## CO2* decomposition into CO* and O* on iridium (211) precovered with 7.3 CO nm⁻², surface cell area 1.09 nm²
RPBE//rev-vdW-DF2 results
remark: not checked against measurements; the layer rearranges into a lower form than its reference; the layer rearranges into a higher form than its reference, and a lower one may exist; the layer has a lower arrangement that the search missed
reaction energy at infinite separation of the adsorbed species: -0.82 eV

## bond scission of adsorbed CH2C that gives CHC* and H* on rhodium (100)
RPBE//rev-vdW-DF2 results
remark: not checked against measurements
reaction energy at infinite separation of the adsorbed species: -0.04 eV